DFT results

We ran PBE on ordered Ga₀.₅Al₀.₅N (11-20) in P3m1, trigonal (7.9 Å thick layer) and found that its surface energy is 1.91 J m-2. When a P dopant on a Si site (site 4 of 9) in ordered Ge₀.₅Si₄.₅C₂ in Cm, monoclinic (on 1 of 18 sublattice sites) is calculated with PBEsol (remark: doubtful: it relaxed to a cell whose proportions differ from the given one's by over 8%), the density of electronic states g(E) within roughly 0.4 eV on either side of the Fermi level is 0.154 states/eV per atom.